{"compound": "La2O3", "space_group": "P-3m1", "system": "N substituting for O (6-fold site), under -1% of biaxial strain in the (0001) plane, 1 in 18", "method": "PBEsol", "substitution energy [eV]": 5.36}
{"compound": "rhombohedral ordered Ge0.3Si0.7", "space_group": "R3m, No. 160", "system": "neutral germanium-on-silicon antisite (GeSi) (site 2 of 7), 40-atom host supercell, Si-rich regime", "method": "PET-MAD-S 1.6 (machine-learned potential)", "defect formation enthalpy ΔHf [eV]": -0.03}
{"compound": "monoclinic Ta2O5 (tantalum pentoxide)", "space_group": "C2/m, No. 12", "system": "neutral missing oxygen atom (VO) (site 2 of 3), 28-atom host supercell, O-rich regime", "method": "PBEsol", "remark": "doubtful: it includes the strain energy of another functional's geometry", "defect formation enthalpy ΔHf [eV]": 6.64}
{"compound": "YScIn2N4", "space_group": "C2/m", "method": "MACE-MPA-0+D3(BJ) (machine-learned potential)", "bulk modulus [GPa]": 156}